{"formula": "Ge(111):F", "case": "reaction H(g) + F* → HF(g) (abstraction by a radical) at a surface Ge atom, 1.25 nm² simulation cell", "xc": "rev-vdW-DF2//r2SCAN+rVV10", "remark": "r2SCAN+rVV10 missed its lab check on barriers", "activation energy from the adsorbed state [eV]": 0.10, "transition state energy with respect to the isolated reactants [eV]": 0.08, "reverse barrier from the adsorbed products [eV]": 2.01, "energetic span δE, max(Ej − Ei) with state j after state i, desorption included [eV]": 0.39}
{"formula": "MgZnO2", "sg": "Pmc21", "case": "Ir on Zn's site, an ordered alloy", "xc": "r2SCAN with HSE06 band edges", "remark": "spin-orbit coupling matters here, and is left out; less sure for a partly filled d or f shell; the host's gap may be too narrow", "charge-state transition level (2+/+) referenced to the VBM [eV]": 1.74, "charge-state transition level (2+/+) under the CBM [eV]": 2.12, "charge-state transition level (+/0) referenced to the VBM [eV]": 2.80, "charge-state transition level (+/0) under the CBM [eV]": 1.06, "charge-state transition level (0/-) referenced to the VBM [eV]": 3.62, "charge-state transition level (0/-) under the CBM [eV]": 0.25}
{"formula": "thermal ALD of NiAl on Al-terminated NiAl(100) from Ni(Me-amd)2, then Al(C2H5)3", "case": "doses: 10 Pa for 2 s then 100 Pa for 10 s, with 5 s purges, Me-amd: N,N'-dimethylacetamidinate", "xc": "a mean-field microkinetic model on optB88-vdW//rev-vdW-DF2 (worse than guessing on published processes)", "remark": "this model missed its lab check; growth from the precursor alone may be false; the precursor already loosens a ligand as it lands; the model has no sink for the precursor's carbon, so any that stays limits growth; growth, off the film's composition, with solid C favoured; the co-reactant alone keeps depositing its own metal", "net per-cycle Al growth at 400 °C [atoms/nm²]": 1.3, "net per-cycle Ni growth at 400 °C [atoms/nm²]": 0.84}
{"formula": "a-InGaZnO (In:Ga:Zn = 1:3:6)", "case": "O atom (bonded to 1 In and 3 Zn; to 1 In, 1 Ga and 2 Zn without the defect; 3.96 Å from the defect) at an O vacancy (charge +2; the missing O was bonded to 1 Ga and 2 Zn; nearest metals Zn at 2.3 Å, Zn at 2.4 Å, Zn at 2.9 Å, Ga at 3.0 Å and Ga at 3.1 Å)", "xc": "DFT-r2SCAN", "remark": "not checked against measurements; a learned potential made the glass; includes a lasting rearrangement of the glass; without the cell's charged background, about 0.2 eV higher per unit of positive charge; with the core hole its sign may differ", "initial-state contribution to the O 1s binding energy shift from the average over O atoms in the defect-free film [eV]": -0.40, "initial-state ΔBE(O 1s) vs. the same atom without the defect [eV]": 0.18}
{"formula": "clean Rh(111)", "case": "ordered monolayer of the amine C12H27N (R-NH2 → RNH2*, R = dodecyl), areal density 4.02 nm⁻², 1-molecule supercell", "xc": "rev-vdW-DF2", "remark": "this kind of calculation missed its lab check; such changes were mostly too negative", "work function shift relative to the uncoated surface [eV]": -2.87}
{"formula": "a-InZnO (In:Zn = 5:1)", "case": "12 Zn atoms, non-defective cell, melt-quench realization 3", "xc": "DFT-r2SCAN", "remark": "not checked against measurements; a learned potential made the glass", "average initial-state Zn 1s binding energy shift of the 8 atoms coordinated by 4 O, relative to the average over all Zn atoms [eV]": -0.03, "average initial-state Zn 1s binding energy shift of the 4 atoms coordinated by 5 O, relative to the average over all Zn atoms [eV]": 0.06}
{"formula": "H interstitial in amorphous In-Al-Zn-O (In:Al:Zn = 3:1:2)", "case": "charge state q = -1, hydroxyl with r(O–In) = 2.18, 2.21 Å and r(H···O) = 2.29 Å to the next O", "xc": "DFT-r2SCAN", "remark": "a learned potential made the glass; this method's wavenumbers just missed their lab check", "O-H stretching vibration wavenumber without anharmonic correction [cm⁻¹]": 3611, "interatomic distance of the O–H bond [Å]": 0.972, "Bader charge on H [e]": 0.59}
{"formula": "beta-Ga₂O₃ (010) (clean surface)", "case": "C atom (in C2H6N; bonded to 3 H and N; one of 2 alike) of reacted SiMe2(NMe2)2 (split into C4H12NSi (on Ga and O) and C2H6N (on Ga)), coverage = 0.73/nm2", "xc": "r2SCAN ΔSCF on r2SCAN+rVV10 geometries", "remark": "not checked against measurements; the surface is metastable, as it has a lower form; other products may be lower", "ΔEb(C 1s) vs. C bound to 3 H and one N in gaseous (CH3)2Si[N(CH3)2]2 [eV]": 0.21, "C 1s core-electron binding-energy shift excluding final-state effects, relative to C coordinated by 3 H and N in gas-phase SiMe₂(NMe₂)₂ [eV]": 1.36, "C 1s core-level shift due to final-state relaxation (reference: carbon attached to 3 H and one N in an isolated SiMe2(NMe2)2 molecule) [eV]": -1.15}
{"formula": "reaction Al(Cp)* → Al* + (Cp)* on Al/Ru-terminated RuAl(110)", "xc": "rev-vdW-DF2", "remark": "this method missed its lab check", "transition-state energy relative to the gas-phase reactant [eV]": -2.70}
{"formula": "gaseous CF3OH", "case": "name: trifluoromethanol", "xc": "G0W0@ωB97X-D3(BJ)//ωB97X-D3(BJ)", "negative of the energy of occupied level 1 relative to vacuum, counted from the highest, degenerate levels grouped [eV]": 13.9, "negative of the energy of occupied level 2 relative to vacuum, counted from the highest, degenerate levels grouped [eV]": 15.4, "negative of the energy of occupied level 3 relative to vacuum, counted from the highest, degenerate levels grouped [eV]": 15.7, "negative of the energy of occupied level 4 relative to vacuum, counted from the highest, degenerate levels grouped [eV]": 16.4, "negative of the energy of occupied level 5 relative to vacuum, counted from the highest, degenerate levels grouped [eV]": 17.3, "negative of the energy of occupied level 6 relative to vacuum, counted from the highest, degenerate levels grouped [eV]": 17.8}
{"formula": "AlP (F-43m) with Sn on 1.56% of the Al sites (3.8×10²⁰ cm⁻³)", "case": "periodic array of neutral dopants, at the undoped r2SCAN lattice, no spin-orbit coupling", "xc": "DFT-r2SCAN", "remark": "the same calculation in HSE06 missed its lab check", "optical effective mass for the same electron doping modeled by a rigid Fermi-level shift in the undoped host [mₑ]": 0.387, "bare plasma frequency ωp of the pristine host under rigid-band n-type doping to the same carrier density [eV]": 1.16}
{"formula": "zinc-blende GaSb", "sg": "F-43m", "case": "Be on Ga's site next to a vacancy of Sb, in its lowest form at each charge", "xc": "DFT-r2SCAN", "remark": "not checked against measurements", "relaxation volume ΔV_rel of the 0 charge state [Å3]": -25.7, "lowest (most negative or least positive) strain derivative of the formation energy among defect orientations, (001) biaxial tension, q = 0 [meV/%]": 68, "max. slope of formation energy vs. (001) biaxial tensile strain across orientational variants of the defect, charge 0 [meV/%]": 159, "minimum ∂E_form/∂ε over orientations, uniaxial tension along [110] with lateral relaxation, charge state 0 [meV/%]": 13, "strain sensitivity of the defect formation energy under [110] uniaxial tensile stress, signed maximum over orientations (q = 0) [meV/%]": 141}